Q: What does r²SCAN give for an O atom (bonded to 2 In and 1 Ga; 4.00 Å from the defect) at an O vacancy (charge 0; the missing O was bonded to 1 In and 2 Ga; nearest metals Ga at 1.5 Å, In at 1.9 Å, Ga at 2.7 Å, Zn at 3.2 Å and Zn at 3.3 Å) in amorphous InGaZnO4 with a low mass density of 4.75 g cm⁻³ (remark: not checked against measurements; a learned potential made the glass; with the core hole its sign may differ)?
A: The initial-state chemical shift of the O 1s binding energy from its mean in the defect-free film is -0.28 eV and the initial-state ΔBE(O 1s) vs. the same atom without the defect is -0.03 eV.

Task: estimate the r²SCAN result for an O atom (bonded to 2 Ga and 2 Zn; 2.85 Å from the defect) at an O vacancy holding one H (charge +1; as H on metal; the missing O was bonded to 1 Ga and 3 Zn; nearest metals Ga at 1.7 Å, Zn at 2.1 Å, Zn at 2.1 Å, Zn at 2.3 Å and Ga at 3.0 Å) in amorphous InGaZnO_x (In/Ga/Zn molar ratio 1/3/2) (remark: not checked against measurements; a learned potential made the glass; without the cell's charged background, about 0.2 eV higher per unit of positive charge; with the core hole its sign may differ).
Answer: initial-state chemical shift of the O 1s binding energy from its mean in the defect-free film 0.19 eV and initial-state ΔBE(O 1s) vs. the same atom without the defect 0.14 eV

Task: estimate the r²SCAN result for an O atom (bonded to 1 In and 3 Zn; 3.16 Å from the defect) at an O vacancy holding two H (charge +2; as one H on metal and a hydroxyl; the missing O was bonded to 1 Ga and 2 Zn; nearest metals Ga at 1.8 Å, Zn at 1.9 Å, Zn at 2.9 Å, Ga at 3.3 Å and Zn at 3.4 Å) in amorphous InGaZnO_x (In/Ga/Zn molar ratio 1/1/4) (remark: not checked against measurements; a learned potential made the glass; without the cell's charged background, about 0.2 eV higher per unit of positive charge; with the core hole its sign may differ).
Answer: initial-state chemical shift of the O 1s binding energy from its mean in the defect-free film 0.13 eV and initial-state ΔBE(O 1s) vs. the same atom without the defect 0.36 eV

Task: estimate the r²SCAN result for an O atom (bonded to 1 Ga and 3 Zn; 1.67 Å from the defect) at an O vacancy holding two H (charge +2; as one H on metal and a hydroxyl; the missing O was bonded to 1 Ga and 3 Zn; nearest metals Ga at 1.7 Å, Zn at 2.0 Å, Zn at 2.1 Å, Zn at 2.4 Å and Ga at 3.3 Å) in amorphous In-Ga-Zn oxide (In:Ga:Zn = 1:3:6) (remark: not checked against measurements; a learned potential made the glass; includes a lasting rearrangement of the glass; without the cell's charged background, about 0.2 eV higher per unit of positive charge; with the core hole its sign may differ).
Answer: initial-state chemical shift of the O 1s binding energy from its mean in the defect-free film 1.26 eV and initial-state ΔBE(O 1s) vs. the same atom without the defect 1.17 eV

Q: What does r²SCAN give for an O atom (bonded to 1 In and 2 Ga; 4.00 Å from the defect) at an O vacancy holding two H (charge 0; as two H on metals; the missing O was bonded to 3 In and 1 Zn; nearest metals In at 2.0 Å, In at 2.2 Å, In at 2.3 Å, Zn at 3.1 Å and Ga at 3.6 Å) in amorphous InGaZnO_x (In/Ga/Zn molar ratio 2/1/1) (remark: not checked against measurements; a learned potential made the glass; with the core hole its sign may differ)?
A: The initial-state chemical shift of the O 1s binding energy from its mean in the defect-free film is 0.19 eV and the initial-state ΔBE(O 1s) vs. the same atom without the defect is 0.00 eV.

Task: estimate the r²SCAN result for an O atom (bonded to 2 In and 1 Ga; 1.83 Å from the defect) at interstitial H (charge +1; as a hydroxyl; nearest metals Zn at 2.4 Å, In at 2.7 Å, In at 2.7 Å, In at 2.7 Å and Ga at 3.4 Å) in amorphous InGaZnO_x (In/Ga/Zn molar ratio 3/1/2) (remark: not checked against measurements; a learned potential made the glass; without the cell's charged background, about 0.2 eV higher per unit of positive charge; with the core hole its sign may differ).
Answer: initial-state chemical shift of the O 1s binding energy from its mean in the defect-free film 0.23 eV and initial-state ΔBE(O 1s) vs. the same atom without the defect 0.34 eV

Q: What does r²SCAN give for an O atom (bonded to 1 In and 2 Ga; 3.41 Å from the defect) at an O vacancy holding two H (charge +2; as one H on metal and a hydroxyl; the missing O was bonded to 3 Ga; nearest metals Ga at 2.0 Å, Ga at 2.2 Å, Ga at 2.6 Å, Ga at 3.2 Å and Ga at 3.4 Å) in a-InGaO (In:Ga = 1:5) (remark: not checked against measurements; a learned potential made the glass; without the cell's charged background, about 0.2 eV higher per unit of positive charge; with the core hole its sign may differ)?
A: The initial-state chemical shift of the O 1s binding energy from its mean in the defect-free film is -0.03 eV and the initial-state ΔBE(O 1s) vs. the same atom without the defect is -0.01 eV.

Q: What does r²SCAN give for an O atom (bonded to 1 In and 2 Ga; 3.42 Å from the defect) at interstitial H (charge +1; as a hydroxyl; nearest metals In at 2.7 Å, In at 2.8 Å, In at 2.8 Å, Ga at 3.0 Å and In at 3.2 Å) in amorphous In-Ga oxide (In:Ga = 3:1) (remark: not checked against measurements; a learned potential made the glass; includes a lasting rearrangement of the glass; without the cell's charged background, about 0.2 eV higher per unit of positive charge; with the core hole its sign may differ)?
A: The initial-state chemical shift of the O 1s binding energy from its mean in the defect-free film is 0.22 eV and the initial-state ΔBE(O 1s) vs. the same atom without the defect is 0.04 eV.

Q: What does r²SCAN give for an O atom (bonded to 3 In; to 4 In without the defect; 2.95 Å from the defect) at interstitial H (charge -1; as H on metal; nearest metals In at 1.9 Å, In at 2.0 Å, In at 2.8 Å, In at 2.8 Å and In at 3.1 Å) in amorphous form of In2O3 (remark: not checked against measurements; a learned potential made the glass; usually not the lowest form at this charge; includes a lasting rearrangement of the glass; without the cell's charged background, about 0.2 eV higher per unit of positive charge; with the core hole its sign may differ)?
A: The initial-state chemical shift of the O 1s binding energy from its mean in the defect-free film is -0.42 eV and the initial-state ΔBE(O 1s) vs. the same atom without the defect is -0.40 eV.

Task: estimate the r²SCAN result for an O atom (bonded to 2 In and 2 Zn; 3.76 Å from the defect) at an O vacancy holding two H (charge +2; as one H on metal and a hydroxyl; the missing O was bonded to 3 In and 1 Zn; nearest metals In at 2.0 Å, Zn at 2.1 Å, In at 2.3 Å, In at 2.7 Å and Ga at 3.1 Å) in amorphous InGaZnO_x (In/Ga/Zn molar ratio 4/2/3) (remark: not checked against measurements; a learned potential made the glass; without the cell's charged background, about 0.2 eV higher per unit of positive charge; with the core hole its sign may differ).
Answer: initial-state chemical shift of the O 1s binding energy from its mean in the defect-free film 0.27 eV and initial-state ΔBE(O 1s) vs. the same atom without the defect 0.16 eV

Q: What does r²SCAN give for an O atom (bonded to 3 In; to 4 In without the defect; 2.36 Å from the defect) at an O vacancy holding two H (charge +2; as one H on metal and a hydroxyl; the missing O was bonded to 2 In and 1 Zn; nearest metals In at 1.9 Å, Zn at 2.3 Å, In at 2.6 Å, Ga at 2.9 Å and Ga at 3.3 Å) in amorphous InGaZnO_x (In/Ga/Zn molar ratio 3/2/1) (remark: not checked against measurements; a learned potential made the glass; without the cell's charged background, about 0.2 eV higher per unit of positive charge; with the core hole its sign may differ)?
A: The initial-state chemical shift of the O 1s binding energy from its mean in the defect-free film is 0.69 eV and the initial-state ΔBE(O 1s) vs. the same atom without the defect is 0.16 eV.

Task: estimate the r²SCAN result for an O atom (bonded to 2 Ga and 1 Zn; 3.07 Å from the defect) at an O vacancy holding one H (charge +1; as H on metal; the missing O was bonded to 3 Ga; nearest metals Ga at 2.0 Å, Ga at 2.4 Å, Ga at 2.5 Å, Ga at 3.1 Å and Zn at 3.5 Å) in a-GaZnO (Ga:Zn = 5:1) (remark: not checked against measurements; a learned potential made the glass; without the cell's charged background, about 0.2 eV higher per unit of positive charge; with the core hole its sign may differ).
Answer: initial-state chemical shift of the O 1s binding energy from its mean in the defect-free film 0.22 eV and initial-state ΔBE(O 1s) vs. the same atom without the defect -0.08 eV

Q: What does r²SCAN give for an O atom (bonded to 2 In and 1 Ga; 3.53 Å from the defect) at an O vacancy (charge 0; the missing O was bonded to 4 In; nearest metals In at 1.9 Å, In at 2.1 Å, In at 2.2 Å, Ga at 3.3 Å and In at 3.6 Å) in amorphous In-Ga oxide (In:Ga = 1:2) (remark: not checked against measurements; a learned potential made the glass; with the core hole its sign may differ)?
A: The initial-state chemical shift of the O 1s binding energy from its mean in the defect-free film is -0.46 eV and the initial-state ΔBE(O 1s) vs. the same atom without the defect is -0.21 eV.

Q: What does r²SCAN give for an O atom (bonded to 3 In and 1 Zn; 3.18 Å from the defect) at interstitial H (charge -1; as a hydroxyl; nearest metals In at 2.3 Å, In at 2.7 Å, Zn at 2.8 Å, In at 2.8 Å and Zn at 3.0 Å) in amorphous In-Zn oxide (In:Zn = 1:1) (remark: not checked against measurements; a learned potential made the glass; it may ionize in a larger cell; metals trap two of the electrons, and in HSE06 such forms are almost never as stable as charge +1; includes a lasting rearrangement of the glass; without the cell's charged background, about 0.2 eV higher per unit of positive charge; with the core hole its sign may differ)?
A: The initial-state chemical shift of the O 1s binding energy from its mean in the defect-free film is 0.08 eV and the initial-state ΔBE(O 1s) vs. the same atom without the defect is 0.14 eV.

Task: estimate the r²SCAN result for an O atom (bonded to 3 Zn; 2.93 Å from the defect) at an O vacancy holding one H (charge +1; as H on metal; the missing O was bonded to 1 Ga and 3 Zn; nearest metals Zn at 1.7 Å, Zn at 1.8 Å, Zn at 2.6 Å, Ga at 3.2 Å and Ga at 3.2 Å) in a-GaZnO (Ga:Zn = 1:1) (remark: not checked against measurements; a learned potential made the glass; includes a lasting rearrangement of the glass; without the cell's charged background, about 0.2 eV higher per unit of positive charge; with the core hole its sign may differ).
Answer: initial-state chemical shift of the O 1s binding energy from its mean in the defect-free film -0.47 eV and initial-state ΔBE(O 1s) vs. the same atom without the defect -0.05 eV

Task: estimate the r²SCAN result for an O atom (bonded to 3 In; 3.15 Å from the defect) at interstitial H (charge -1; as a hydroxyl; nearest metals Ga at 2.4 Å, In at 2.7 Å, In at 2.8 Å, In at 2.8 Å and In at 3.2 Å) in a-InGaO (In:Ga = 2:1) (remark: not checked against measurements; a learned potential made the glass; it may ionize in a larger cell; metals trap two of the electrons, and in HSE06 such forms are almost never as stable as charge +1; without the cell's charged background, about 0.2 eV higher per unit of positive charge; with the core hole its sign may differ).
Answer: initial-state chemical shift of the O 1s binding energy from its mean in the defect-free film -0.50 eV and initial-state ΔBE(O 1s) vs. the same atom without the defect 0.10 eV

Q: What does r²SCAN give for an O atom (bonded to 2 Ga and 1 Zn; 2.73 Å from the defect) at an O vacancy holding two H (charge 0; as two H on metals; the missing O was bonded to 3 Ga; nearest metals Ga at 1.9 Å, Ga at 2.0 Å, Ga at 2.4 Å, Ga at 3.3 Å and Ga at 3.4 Å) in a-GaZnO (Ga:Zn = 2:1) (remark: not checked against measurements; a learned potential made the glass; with the core hole its sign may differ)?
A: The initial-state chemical shift of the O 1s binding energy from its mean in the defect-free film is -0.11 eV and the initial-state ΔBE(O 1s) vs. the same atom without the defect is -0.47 eV.

Q: What does r²SCAN give for an O atom (bonded to 2 Ga and 1 Zn; 3.43 Å from the defect) at interstitial H (charge -1; as a hydroxyl; nearest metals Zn at 2.4 Å, Ga at 2.5 Å, Zn at 2.6 Å, Ga at 2.7 Å and Zn at 2.7 Å) in amorphous In-Ga-Zn oxide (In:Ga:Zn = 1:2:1) (remark: not checked against measurements; a learned potential made the glass; it may ionize in a larger cell; metals trap two of the electrons, and in HSE06 such forms are almost never as stable as charge +1; without the cell's charged background, about 0.2 eV higher per unit of positive charge; with the core hole its sign may differ)?
A: The initial-state chemical shift of the O 1s binding energy from its mean in the defect-free film is -0.39 eV and the initial-state ΔBE(O 1s) vs. the same atom without the defect is 0.07 eV.

Q: What does r²SCAN give for an O atom (bonded to 3 In and 1 Ga; 3.10 Å from the defect) at interstitial H (charge -1; as a hydroxyl; nearest metals In at 2.4 Å, In at 2.5 Å, Ga at 2.8 Å, In at 2.9 Å and In at 3.0 Å) in a-InGaO (In:Ga = 1:1) (remark: not checked against measurements; a learned potential made the glass; it may ionize in a larger cell; metals trap two of the electrons, and in HSE06 such forms are almost never as stable as charge +1; includes a lasting rearrangement of the glass; without the cell's charged background, about 0.2 eV higher per unit of positive charge; with the core hole its sign may differ)?
A: The initial-state chemical shift of the O 1s binding energy from its mean in the defect-free film is 0.03 eV and the initial-state ΔBE(O 1s) vs. the same atom without the defect is -0.02 eV.

Task: estimate the r²SCAN result for an O atom (bonded to 2 In and 2 Zn; 2.97 Å from the defect) at interstitial H (charge +1; as a hydroxyl; nearest metals Zn at 2.2 Å, In at 2.5 Å, In at 2.6 Å, In at 2.7 Å and In at 2.9 Å) in amorphous InGaZnO_x (In/Ga/Zn molar ratio 10/1/1) (remark: not checked against measurements; a learned potential made the glass; without the cell's charged background, about 0.2 eV higher per unit of positive charge; with the core hole its sign may differ).
Answer: initial-state chemical shift of the O 1s binding energy from its mean in the defect-free film -0.21 eV and initial-state ΔBE(O 1s) vs. the same atom without the defect 0.06 eV